| Crystal | Symmetry | Case | Method | Remark | Result |
|---|---|---|---|---|---|
| HfSSe | P3m1 | at 8 GPa | rVV10 | without LO-TO splitting | top optical phonon 344 cm-1 |
| lanthanum nickel palladium arsenide (LaNiPdAs$_2$) | I-4m2 | - | PBEsol+DMFT | - | largest lasting moment of a d shell in the paramagnet 0.049 μB; largest instantaneous moment of a d shell 0.970 μB; mass enhancement of the quasiparticles 1.179 |
| Mg3CdO4 | P-6m2 | - | DFT (PBEsol) | - | volume 12.4 Å³/atom |
| NbRuIrCo intermetallic | Pmmm | - | r2SCAN meta-GGA | - | energy of formation -0.30 eV/atom |
| HgIO$_2$Sb | P2$_1$/m | - | HSE06+D3 | - | computed band gap 2.59 eV |
| TaMo2 | Cmcm | on the lattice of WMo2 | r2SCAN meta-GGA | - | phonon-limited resistivity at 300 K 4.8 μΩ cm |
| indium phosphide (InP) | - | +1.2% shear strain between [110] and [001] | r2SCAN meta-GGA | - | energy relative to the unstrained cell 0.543 meV/atom; shear stress 0.558 GPa |
| Ge$_5$Si | P-3m1 | - | r2SCAN meta-GGA | - | lowest optical phonon at the zone centre (negative if imaginary) 43.73 cm⁻¹; mean lattice thermal conductivity at 300 K 43.57 W/(m K); lattice thermal conductivity across the c axis at 300 K 51.00 W/(m K); mean lattice thermal conductivity at 300 K with a single isotope of each element 50.24 W/(m K) |